Calculations on the (110) surface of zirconium nickel stannide half-Heusler (8.6 Å thick film) with DFT (PBEsol) yield a ⟨dNN⟩ of 2.529 Å, a distance between the top and bottom atomic planes of the slab of 6.710 Å and a shortest nearest-neighbor distance of 2.470 Å.

With DFT (PBE), we obtain for a (010) slab of PdAuSn8 (thickness ≈ 12 Å, indices referred to the ordered cell, Ge substituted for the outermost Sn) a ⟨dNN⟩ of 2.751 Å, a vertical distance between the top and bottom atoms of 8.307 Å and a nearest-neighbour distance from a substitution site to the rest of the slab of 2.627 Å.

Calculations on the (10-10) surface of CsTaTe3 in P6_3/mmc, No. 194 (20.7 Å thick film) with DFT (PBEsol) yield a ⟨dNN⟩ of 2.988 Å, a distance between the top and bottom atomic planes of the slab of 18.33 Å and a shortest nearest-neighbor distance of 2.766 Å.

Calculations on the (110) surface of CuAl in P4/mmm, No. 123 (6.2 Å thick film) with DFT (PBE) yield a ⟨dNN⟩ of 2.595 Å, a distance between the top and bottom atomic planes of the slab of 4.130 Å and a shortest nearest-neighbor distance of 2.560 Å.

Calculations on a sheet of WS2 in P63/mmc (3 layers) with PBE+D3(BJ) yield a ⟨dNN⟩ of 2.409 Å, a vertical distance between the top and bottom atoms of 15.32 Å and an average layer spacing d_avg of 6.084 Å.

Calculations on the (11-20) surface of RuCuAl4 in R-3m (6.1 Å film) with DFT (PBEsol) yield a ⟨dNN⟩ of 2.463 Å, a distance between the top and bottom atomic planes of the slab of 4.256 Å and a shortest nearest-neighbor distance of 2.437 Å.

With DFT (PBEsol), we obtain for the (110) surface of WGe2 (tungsten digermanide) in I4/mmm, No. 139 (4.7 Å thick film) a ⟨dNN⟩ of 2.611 Å, a distance between the top and bottom atomic planes of the slab of 2.789 Å and a shortest nearest-neighbor distance of 2.611 Å.

With r2SCAN meta-GGA, we obtain for the (0001) surface of hexagonal Na3Bi in P63/mmc (8.4 Å film) a ⟨dNN⟩ of 3.280 Å, a distance between the top and bottom atomic planes of the slab of 5.612 Å and a shortest nearest-neighbor distance of 3.089 Å.

With DFT (PBE), we obtain for the (11-20) surface of WSiC2 in P6_3mc, No. 186 (7.8 Å thick film) a ⟨dNN⟩ of 1.902 Å, a distance between the top and bottom atomic planes of the slab of 6.426 Å and a shortest nearest-neighbor distance of 1.810 Å.

Calculations on a (110) slab of HfC (hafnium(IV) carbide) (thickness ≈ 10 Å, N substituted for the outermost C) with DFT-LDA yield a ⟨dNN⟩ of 2.181 Å, a vertical distance between the top and bottom atoms of 7.813 Å and a nearest-neighbour distance from a substitution site to the rest of the slab of 2.173 Å.

Calculations on the (100) surface of Ga2Al3Sb5 in C2 (4.9 Å film) with DFT (PBEsol) yield a ⟨dNN⟩ of 2.770 Å, a distance between the top and bottom atomic planes of the slab of 4.058 Å and a shortest nearest-neighbor distance of 2.714 Å.

Calculations on the (101) surface of CuO (copper monoxide) in P4_2/mmc, No. 131 (5.1 Å thick film) with DFT (PBE) yield a ⟨dNN⟩ of 1.859 Å, a distance between the top and bottom atomic planes of the slab of 3.597 Å and a shortest nearest-neighbor distance of 1.834 Å.

With DFT (PBEsol), we obtain for the (11-20) surface of Ga5P4As in R3m (7.8 Å film) a ⟨dNN⟩ of 2.343 Å, a distance between the top and bottom atomic planes of the slab of 6.614 Å and a shortest nearest-neighbor distance of 2.319 Å.

Calculations on a (100) slab of VO2 (vanadium(IV) oxide) (thickness ≈ 9 Å, Se substituted for the outermost O) with DFT (PBE) yield a ⟨dNN⟩ of 1.944 Å, a vertical distance between the top and bottom atoms of 10.34 Å and a nearest-neighbour distance from a substitution site to the rest of the slab of 2.438 Å.

Calculations on a sheet of WMoSO3 with DFT (PBEsol) yield a ⟨dNN⟩ of 2.077 Å, a vertical distance between the top and bottom atoms of 2.888 Å, a lattice parameter a of 2.888 Å, a unit-cell edge length b of 4.968 Å, an average distance from O to its 3 nearest neighbors of 2.042 Å and an average distance from S to its 3 nearest neighbors of 2.366 Å.

Calculations on the (010) surface of W2Mo in Fmmm (11.1 Å film) with DFT (PBEsol) yield a ⟨dNN⟩ of 2.668 Å, a distance between the top and bottom atomic planes of the slab of 8.752 Å and a shortest nearest-neighbor distance of 2.646 Å.

Calculations on the (11-20) surface of Cd2AsI in R3m (4.5 Å film) with DFT (PBEsol) yield a ⟨dNN⟩ of 2.608 Å, a distance between the top and bottom atomic planes of the slab of 3.232 Å and a shortest nearest-neighbor distance of 2.526 Å.

With DFT (PBEsol), we obtain for the (100) surface of W2CoB2 in Immm (6.3 Å film) a ⟨dNN⟩ of 2.023 Å, a distance between the top and bottom atomic planes of the slab of 4.668 Å and a shortest nearest-neighbor distance of 1.762 Å.

With DFT (PBE), we obtain for the (100) surface of SrZnPF in P4/nmm, No. 129 (4.0 Å thick film) a ⟨dNN⟩ of 2.379 Å, a distance between the top and bottom atomic planes of the slab of 2.679 Å and a shortest nearest-neighbor distance of 2.370 Å.

With DFT (PBEsol), we obtain for the (10-11) surface of Li2ZrN2 (lithium zirconium nitride) in P-3m1, No. 164 (10.0 Å thick film) a ⟨dNN⟩ of 1.984 Å, a distance between the top and bottom atomic planes of the slab of 11.59 Å and a shortest nearest-neighbor distance of 1.837 Å.

With DFT (PBE), we obtain for the (11-20) surface of LiAuSn in P6_3/mmc, No. 194 (7.1 Å thick film) a ⟨dNN⟩ of 2.803 Å, a distance between the top and bottom atomic planes of the slab of 5.133 Å and a shortest nearest-neighbor distance of 2.716 Å.

With DFT (PBE), we obtain for the (110) surface of ZnO (zinc monoxide) in F-43m, No. 216 (9.8 Å thick film) a ⟨dNN⟩ of 1.952 Å, a distance between the top and bottom atomic planes of the slab of 8.195 Å and a shortest nearest-neighbor distance of 1.879 Å.

Calculations on a two-dimensional crystal of I-copper tungsten sulfide (1 monolayer) with PBE+D3(BJ) yield a ⟨dNN⟩ of 2.264 Å, a vertical distance between the top and bottom atoms of 2.615 Å and a lattice parameter a of 5.395 Å.

Calculations on the (001) surface of rock salt stannous telluride (9.4 Å thick film) with DFT (PBEsol) yield a ⟨dNN⟩ of 3.043 Å, a distance between the top and bottom atomic planes of the slab of 6.162 Å and a shortest nearest-neighbor distance of 3.005 Å.

Calculations on the (010) surface of InGa2Sb3 in Cm, No. 8 (6.7 Å thick film) with r2SCAN meta-GGA yield a ⟨dNN⟩ of 2.685 Å, a distance between the top and bottom atomic planes of the slab of 5.126 Å and a shortest nearest-neighbor distance of 2.651 Å.

With DFT (PBEsol), we obtain for the (11-20) surface of Y2ScAlO6 in R-3, No. 148 (10.9 Å thick film) a ⟨dNN⟩ of 1.972 Å, a distance between the top and bottom atomic planes of the slab of 9.928 Å and a shortest nearest-neighbor distance of 1.824 Å.

With DFT (PBE), we obtain for the (010) surface of PbHfS3 in Pnma, No. 62 (7.6 Å thick film) a ⟨dNN⟩ of 2.452 Å, a distance between the top and bottom atomic planes of the slab of 7.460 Å and a shortest nearest-neighbor distance of 2.363 Å.

Calculations on a (001) slab of W (wolfram) (thickness ≈ 14 Å, Au substituted for the outermost W) with DFT-LDA yield a ⟨dNN⟩ of 2.714 Å, a vertical distance between the top and bottom atoms of 12.59 Å and a nearest-neighbour distance from a substitution site to the rest of the slab of 2.798 Å.

Calculations on the (110) surface of InTe in C2/m (8.3 Å film) with DFT (PBEsol) yield a ⟨dNN⟩ of 2.903 Å, a distance between the top and bottom atomic planes of the slab of 7.519 Å and a shortest nearest-neighbor distance of 2.887 Å.

With r2SCAN meta-GGA, we obtain for the (001) surface of rock salt yttrium monoarsenide (23.0 Å thick film) a ⟨dNN⟩ of 2.889 Å, a distance between the top and bottom atomic planes of the slab of 20.50 Å and a shortest nearest-neighbor distance of 2.822 Å.

With DFT (PBEsol), we obtain for the (11-20) surface of CeTiS2 in R-3m (3.7 Å film) a ⟨dNN⟩ of 2.440 Å, a distance between the top and bottom atomic planes of the slab of 2.235 Å and a shortest nearest-neighbor distance of 2.348 Å.

Calculations on the (100) surface of HfZrN in Pmn2_1, No. 31 (8.2 Å thick film) with DFT (PBE) yield a ⟨dNN⟩ of 2.163 Å, a distance between the top and bottom atomic planes of the slab of 6.408 Å and a shortest nearest-neighbor distance of 2.067 Å.